DFT results

We ran SevenNet-l3i5 (machine-learned potential) on Pt2NiAl3 (R3m) (remark: without LO-TO splitting) and found that its highest zone-center phonon is 294 cm-1.
When Ge5SSe2Te2 (R3m) is calculated with PET-OMAD-S (machine-learned potential), the shear modulus (Hill average) is 25.32 GPa, the Young's modulus (Hill average) is 63.48 GPa, the elastic constant C11 is 94.32 GPa, the elastic constant C12 is 26.66 GPa, the elastic constant C13 is 28.82 GPa and the elastic constant C33 is 48.22 GPa.
When AlInZn (P4/nmm) is calculated with PET-OMAD-S (machine-learned potential) (remark: without LO-TO splitting), the highest zone-center phonon is 279 cm-1.
We ran DFT-PBEsol on ZnAu2InBa (I-4m2) and found that its lowest optical phonon at the zone centre (negative if imaginary) is 48.79 cm⁻¹, its resistivity from phonons at 300 K (in the basal plane) is 22.23 μΩ cm, its resistivity from phonons at 300 K (along c) is 43.64 μΩ cm, its electron-phonon coupling constant λ is 0.594 and its electrons' mean free path at 300 K is 5.541 nm.
When PbHf3Ba4O12 (P4/mmm) is calculated with AK13, the electron effective mass is 0.53 m_e.
We ran PBEsol+D3 on SrRb2O2 (P-3m1) (remark: doubtful: it relaxed to a cell whose proportions differ from the given one's by over 8%) and found that its shear modulus (Hill average) is 15.53 GPa, its Young's modulus (Hill average) is 38.70 GPa, its elastic constant C11 is 73.22 GPa, its elastic constant C12 is 18.44 GPa and its elastic constant C13 is 13.65 GPa.
When Pd5Ge (C2/m) (at the lattice parameters of Cu5Ge) is calculated with DFT-r2SCAN, the density of states within about 0.2 eV of the Fermi level is 0.595 states/eV per atom.
When L12 FeNi3 (Pm-3m) ((001) biaxial strain, ε = +1.2%) is calculated with DFT-r2SCAN, the density of states within about 0.2 eV of the Fermi level is 0.593 states/eV per atom, the mean Fermi velocity is 3.849 10⁵ m/s, the spin polarisation near the Fermi level is -54.73 %, the largest spin moment on one atom is 3.225 μB, the energy relative to the unstrained cell is 2.724 meV/atom and the mean in-plane stress, positive in tension is 3.221 GPa. In experiments on unstrained FeNi3 (Cu3Au type, Pm-3m), the ordered moment is 2.99 μB (for Fe, ordered state).
We ran rSCAN on SnCuZr (P6_3/mmc) and found that its density of states within about 0.2 eV of the Fermi level is 0.359 states/eV per atom and its energy relative to the P63mc structure is 14.39 meV/atom.
When CuLaO2 (Pmma) is calculated with MACE-MPA-0 (machine-learned potential), the formation energy is -2.17 eV/atom.
When Tl2SeI4 (I4/mmm) is calculated with DFT-r2SCAN, the formation energy is -0.54 eV/atom.
We ran DFT-r2SCAN on Ga7As2Sb5 (R3m) (on the lattice of In7As2Sb5) and found that its mean distance to the nearest neighbour is 2.737 Å and its mean distance from the Ga site to its 4 nearest neighbours is 2.786 Å.
When WCu2Br6 (R-3) is calculated with r2SCAN+rVV10, the theoretical band gap is 0.00 eV.
When TiV2C2 (C2/m) is calculated with r2SCAN+SOC, the volume is 11.1 Å³/atom.
When CdScCsCl6 (P312) is calculated with r2SCAN+SOC, the volume is 33.7 Å³/atom.
When Ga2Zn3Se6 (R3) is calculated with DFT-PBEsol (remark: doubtful), the mean electronic relative permittivity is 7.586 and the long-wavelength refractive index (mean over directions) is 2.754.
When NiWO4 (P2/c) (+1.5% biaxial strain in the (010) plane, other dimensions held) is calculated with LDA+U (remark: not the ground state), the magnetic moment is 0.33 μB/atom.
We ran PET-OMat-S+D3(BJ) (machine-learned potential) on PbCs2Cl5Br (I4mm) and found that its lowest optical phonon at the zone centre (negative if imaginary) is 35.89 cm⁻¹.
We ran DFT-r2SCAN on Os2Ca2Ge2C (C2/m) and found that its lattice constant a is 11.08 Å, its lattice constant b is 4.137 Å, its lattice constant c is 7.146 Å, its density is 8.067 g/cm³, its mean distance to the nearest neighbour is 2.276 Å and its β of the conventional cell is 129.1 °.
We ran DFT-PBEsol on PbSi3 (C2/m) and found that its lowest optical phonon at the zone centre (negative if imaginary) is 25.42 cm⁻¹.
We ran PBEsol+DMFT on AlRhW (P3_112) and found that its largest lasting moment of a d shell in the paramagnet is 0.036 μB, its largest instantaneous moment of a d shell is 1.232 μB and its mass enhancement of the quasiparticles is 1.033.
We ran DFT-HSE06 on TaGeP (P4/nmm) and found that its density of states within about 0.2 eV of the Fermi level is 0.141 states/eV per atom.
We ran MACE-MPA-0 (machine-learned potential) on InPd2Mn (Fm-3m) and found that its volume is 16.5 Å³/atom.
When CrB-type yttrium monosilicide (-1.5% [010] uniaxial strain) is calculated with DFT-PBEsol, the lowest optical phonon at the zone centre (negative if imaginary) is 153.9 cm⁻¹.